First-principles data

[HSE06+D3] C₅H₁₀N₂Te₂ [C2/c]: V/N = 11.0 Å³/atom